Crystal	System	Theory	Remark	QTAIM charge of the attacked Ge center [e]	q_Bader(leaving Se) [e]	Bader charge on the N atom of the molecule [e]	Bader charge on the transferred H atom [e]
amorphous GeSe	reaction Ge-Se + NH3 → Ge-NH2 + H-Se of one molecule with one Ge-Se bond, at one 2.4 Å bond picked as typical, with the attacked Ge bonded to 4 Se, and the leaving Se to 2 Ge at an angle of 98° to the bond, with the molecule beside it, before it reacts	r²SCAN+rVV10	a learned potential made the glass; other bonds change too	0.94	-0.59	-1.30	0.46